DFT results

Calculations on orthorhombic scandium aluminum nitride Sc4AlN5 (Immm) ((010) plane strained biaxially by +0.8%) with DFT-PBEsol yield a mean atomic volume of 10.8 Å^3/atom.
Calculations on tetragonal Fe-Pt-Ag compound Fe6PtAg (P4/mmm) with DFT-r2SCAN yield a net magnetic moment μ of 2.18 μB per atom.